Simulation summary

r²SCAN predicts that DyMn2 in Cmcm has a nearest neighbours (Mn–Mn) of 2.71 Å and a nearest neighbours (Dy–Mn) of 3.13 Å.